Calculated properties

Cu2Sn3 (R-3c) was studied in GGA-PBEsol, where its E_f equals 0.01 eV per atom.
Within HSE, Ta substituting for Ti (Ta_Ti) (11-fold site) in AsTi2 (P31m) (sublattice concentration 1/18) is found to have a substitution energy of 0.93 eV.
The (111) facet of Pt3Yb (Pm-3m) (d_slab = 4.7 Å) was studied in GGA-PBEsol, where its WF equals 4.02 eV.
A neutral O vacancy (V_O) in Cs2F4O2Os (C2/m) (36 atoms per supercell) was studied in HSE (remark: doubtful), where its calculated max. energy gap near E_F equals 1.479 eV.
B substituting for Si (B_Si) (site 4 of 6) in Ge2Si3Sn2 (Cm) (sublattice concentration 1/18) was studied in HSE (remark: doubtful: it includes the strain energy of another functional's geometry), where its substitution energy equals 1.47 eV.
Within mBEEF, Ga4SrY (I-4m2) is found to have a density of states N(E) averaged over approximately E_F ± 0.2 eV of 0.555 states/eV per atom.
Neutral Au on the Ge site (Au_Ge) (next to 2 Au and 1 Ge) in Au5Ba4Ge3 (Cm) (36 atoms per supercell) was studied in GGA-PBEsol, where its density of states N(E) averaged over approximately E_F ± 0.4 eV equals 0.427 states/eV per atom.
A neutral Hf-on-Pd antisite in SrHfPd2 (P4/mmm) (32-atom cell) was studied in r²SCAN, where its average nearest-neighbor outward relaxation at the defect site equals 0.049 Å and its maximum change in position of a host atom equals 0.156 Å.
Sb substituting for Si (Sb_Si) (site 1 of 3) in ordered Sn0.2Si0.3Ge0.5 (Cm) (sublattice concentration 1/9) was studied in r²SCAN, where its calculated max. energy gap near E_F equals 0.298 eV and its calculated occupied-unoccupied gap equals 0.000 eV.
AgLaSSrTe2 (Cmcm) was studied in PBEsol+D3, where its hole effective mass (harmonic mean over directions) equals 0.533 mₑ.
CHf2Sn (R3m) was studied in r²SCAN, where its density of states N(E) averaged over approximately E_F ± 0.2 eV equals 0.323 states/eV per atom and its average Fermi velocity equals 6.869 10⁵ m/s.
Within HSE, Sn substituting for P (Sn_P) (site 3 of 5) in Al4AsIn4P7 (P2) (sublattice concentration 1/14) (remark: doubtful) is found to have a calculated max. energy gap near E_F of 0.620 eV and a total magnetization of the cell of 1 μB.
The (010) facet of MnSbTi (Pnma) (d_slab = 5.7 Å) was studied in DFT-LDA (remark: doubtful), where its WF equals 4.30 eV.
Within r2SCAN+SOC, the (0001) facet of In3Rh2 (P-3m1) (d_slab = 16.4 Å) is found to have a WF of 4.37 eV.
A (100) thin film of Al2OY4 (≈11-Å-thick layer, indices in the ordered crystal's lattice basis) was studied in HSE12s, where its calculated band gap equals 0.00 eV.
Within r²SCAN, the (10-10) facet of CoFeSi (P-62m) (d_slab = 10.1 Å) is found to have a density of states N(E) averaged over approximately E_F ± 0.2 eV of 0.593 states/eV per atom, a spin polarization near the Fermi level of -50.33 % and a highest spin moment of any atom of 2.863 μB.